First-principles data

Crystal; Symmetry; Case; Functional; Remark; Result
Zr3Ga5; Pmmm; on the lattice of Ti3Ga5; HSE12; without LO-TO splitting; highest Γ-point phonon frequency 318 cm⁻¹
Cu2GaSi; P4/mmm; on the lattice of Ni2GaSi; WC; doubtful; ⟨v_F⟩ 8.754 10⁵ m/s
rhombohedral WTi2ZrC4; R3m; -; MACE-MPA-0 (machine-learned potential); -; "elastic constant C44 210.8 GPa; Poisson's ratio (Voigt–Reuss–Hill average) 0.241; polycrystalline longitudinal sound velocity 8.102 km s⁻¹; transverse sound velocity v_t of the polycrystalline aggregate 4.731 km s⁻¹; θ_D from elastic constants 704.1 K"
monoclinic In3AlN3As; Cm; -; PET-OMat-S (machine-learned potential); -; volume 17 Å³ per atom
monoclinic GeSi7; Cm; under biaxial strain of -1.6% in the (001) plane; HSE; -; "maximum first-shell Si–neighbour separation r_max 2.388 Å; perpendicular strain ε_⊥ along the (001) normal 0.990 %"
tetragonal Al2SbAs; P-4m2; 3:3 superlattice; HSE; -; computed band gap 1.5 eV
rhombohedral PdPt2Sb2; R-3m; uniaxial [1-100] strain of +2%; r²SCAN; -; mean transverse normal strain -0.822 %
cubic NaLi2Sb; Fm-3m; -; r²SCAN; -; mixing energy relative to Li3Sb and Na3Sb in the Fm-3m structure -27.39 meV atom⁻¹